DFT results

* AcI3 (space group P63/m): r2SCAN+rVV10 energy of formation -1.84 eV/atom
* Cs1 Mo3 Se3 (space group P63/m): HSE energy of formation -0.85 eV/atom
* As2 Ca1 O6 (space group P-31m): GGA-PBE energy of formation -1.74 eV/atom
* Cu2 La1 O4 (space group I41/a): r²SCAN energy of formation -1.85 eV/atom
* Rb4PdC16Cl6 (space group Cm): r2SCAN+rVV10 energy of formation -0.75 eV/atom
* Hg3Te2Br2 (space group I213): GGA-PBE energy of formation -0.35 eV/atom
* LiCu5Si2 (space group P21/m): r²SCAN energy of formation -0.12 eV/atom
* Co1 Mg1 O6 Y2 (space group P21/c): r2SCAN+U energy of formation -2.90 eV/atom